DFT results

HSE06 run on SrNi2F6 (space group No. 162), (11-20) surface, 2 F termination above F, from the bulk band edges finished: VBM depth below vacuum = 8.49 eV
HSE06 run on cobalt(II) orthovanadate (space group No. 36), (110) surface, O termination above a half-occupied layer of O and CoVO, from the bulk band edges finished: VBM depth below vacuum = 8.01 eV
r2SCAN+rVV10 run on Tl2Au2P2Se6 (space group No. 12), (100) surface, Tl termination above Se and 2 Se, from the bulk band edges finished: VBM depth below vacuum = 4.93 eV
r2SCAN+U run on Cs2KFeF6 (space group Fm-3m), (110) surface, ending in 2 F over Cs2KFeF2, from the bulk band edges finished: VBM depth below vacuum = 7.25 eV
r2SCAN+U run on dicobalt chloride trihydroxide (space group No. 12), (100) surface, O2H2 termination above 2 Co, from the bulk band edges finished: VBM depth below vacuum = 5.60 eV
HSE06 run on dipotassium tetrabromopalladate (space group No. 123), (110) surface, a half-occupied layer of K termination above Br, from the bulk band edges finished: VBM depth below vacuum = 5.61 eV
r2SCAN run on GdY15O24 (space group No. 5), (21-1) surface, 3 O termination above 3 O, 3 O, 3 O and 6 Y, from the bulk band edges finished: VBM depth below vacuum = 6.06 eV
r2SCAN run on potassium hydrogen phosphoramidate (space group No. 14), (001) surface, K termination above O, from the bulk band edges finished: VBM depth below vacuum = 5.58 eV
r2SCAN+rVV10 run on C10H12FeN6O2PdS4 (space group No. 2), (10-1) surface, N (out of CHN) termination above a half-occupied layer of H, a half-occupied layer of C, H, C, H (out of CHN), HS and O, from the bulk band edges finished: VBM depth below vacuum = 4.84 eV
HSE06 run on Cu[B(OH)4]Cl (space group P4/n), (001) surface, ending in Cl over 4 H, from the bulk band edges finished: VBM depth below vacuum = 8.10 eV
HSE06 run on Co2(TeO3)F2 (space group No. 62), (010) surface, F termination above Co, from the bulk band edges finished: VBM depth below vacuum = 7.17 eV
r2SCAN+U run on Sr2SnVO6 (space group No. 14), (111) surface, O (out of 4 O) termination above 3 O (out of 4 O) and O, from the bulk band edges finished: VBM depth below vacuum = 5.22 eV